First-principles data

| compound | space group | system | functional | remark | result |
|---|---|---|---|---|---|
| aqueous half-reaction [MoF4(H2O)2] + e⁻ ⇌ [MoF4(H2O)2]⁻ | - | - | ωB97M-V/C-PCM//B3LYP-D4 with no outer waters and a literature proton hydration energy | the same calculation in ωB97M-V/SMD missed its lab check; a structure keeps a stray imaginary mode | standard reduction potential E° versus the standard hydrogen electrode -0.08 V |
| bare Cu(111) | - | ordered monolayer of the phosphonic acid C4H11O3P (R-PO(OH)2 → RPO3* + H2, R = butyl) | rev-vdW-DF2 | not checked against measurements; a small difference, which magnifies errors; at one density or more, includes a rearrangement of the surface; at one density or more, without spin, though the layer may be magnetic | grafting energy per additional molecule between grafting densities of 4.55 and 5.21 nm⁻² (negative = favourable) 2.2 eV |
| splitting of chemisorbed Ru(C2H4) into a ruthenium adatom and adsorbed C2H4 on Ru(10-11) | - | - | r2SCAN+rVV10//rev-vdW-DF2 | the same calculation in rev-vdW-DF2 missed its lab check; DFT didn't follow the whole path | activation energy from the adsorbed reactant 0.33 eV |
| SiH3OC(CH3)(CHC(CH3)(O)) adsorbed on Ru/Si-terminated CsCl-type RuSi(110) | - | - | optB88-vdW//rev-vdW-DF2 | the same calculation in rev-vdW-DF2 missed its lab check on binding energies; a lower, chelated state may have been missed | harmonic-oscillator adsorption free energy at 10 Pa, 200 °C -0.53 eV; harmonic-oscillator adsorption free energy at 10 Pa, 300 °C -0.20 eV; harmonic-oscillator adsorption free energy at 10 Pa, 400 °C 0.14 eV |
| HfAl2O5 glass | - | one H2O molecule, at one supercell's bottleneck, with a closest H–O contact of 1.45 Å and its centre 1.72 Å from the nearest atom of the empty host | r2SCAN+rVV10 | not checked against measurements; a learned potential made the glass; bonds of the glass change; for the intact gas, which may also react with the glass; the gas reacts beyond the saddle | energy barrier for permeation from the gas phase to the highest saddle point on the most favourable path through the glass 1.95 eV; overall diffusion barrier along the optimal minimum-energy path (MEP) through the glass, referenced to the lowest-energy site 3.00 eV; change in the permeation barrier due to zero-point motion 0.12 eV |
| PbCa3 | Pm-3m, #221 | cell and coordinates from the r²SCAN meta-GGA | DFT-PBEsol | it has a gap, or nearly one, in some functional, so may be no metal; the lattice has imaginary phonons at 295 K in one or more functionals | ballistic conductance per unit area across the (001) plane 0.0732 ×10¹⁵ S/m²; ballistic conductance per unit area across the (110) plane 0.0739 ×10¹⁵ S/m²; ballistic conductance per unit area across the (111) plane 0.0750 ×10¹⁵ S/m² |
| the reaction 4 Zn(C2H5)2(g) + 2 MoOCl3(g) → Mo(s) + MoO2Cl2(g) + 4 Zn(C2H5)Cl(g) + 4 C2H4(g) + 2 H2(g) | - | - | rev-vdW-DF2 | this method missed its lab check, putting depositions too far uphill | ZPE-uncorrected reaction energy (electronic energies only) -0.20 eV; free energy of reaction, ΔGr, at 200 °C and a partial pressure of 1 bar for each gas -3.68 eV; free energy of reaction, ΔGr, at 300 °C and a partial pressure of 1 bar for each gas -4.29 eV; free energy of reaction, ΔGr, at 400 °C and a partial pressure of 1 bar for each gas -4.89 eV |
| gaseous AsEt3 | - | name: triethylarsine | r2SCAN-D4//ωB97X-D3(BJ) | this method's mean absolute error is over its lab check's limit | vertical IE 8.17 eV |
| gaseous WFCl2 | - | name: dichlorofluorotungsten | r2SCAN-D4//ωB97X-D3(BJ) | the doublet is spin-contaminated, so the true gap may differ much | electronic energy difference E(doublet) − E(quartet) 0.29 eV |
| gaseous CHFCl | - | name: chlorofluoromethyl radical | PBE0-D3(BJ)//ωB97X-D3(BJ) | not checked against measurements | vertical IE 9.34 eV; vertical electron affinity EA_v -0.08 eV; anion vertical detachment energy 2.15 eV |
| 4H-SiC(000-1) with H on all other sites | - | reaction SiCl2(g) + CH3* → CH2(SiHCl2)* (insertion in a surface bond) at a surface C atom, H adsorbed on a neighbouring C atom, 0.98 nm² slab cell | r2SCAN+rVV10 | - | interatomic distance of the newly created Si-C bond in the reaction product 1.87 angstrom; interatomic distance of the newly created Si-H bond in the reaction product 1.47 angstrom |
| tungsten carbide (WC) | P-6m2, #187 | hydrogen trapped by the carbon vacancy, 6 W and 8 C around the hydrogen atom | DFT-r2SCAN | not checked against measurements | interstitial H–vacancy binding energy without zero-point correction (positive = attractive) 0.25 eV; E_bind(H_i–vacancy) incl. ZPE (attraction positive) 0.42 eV |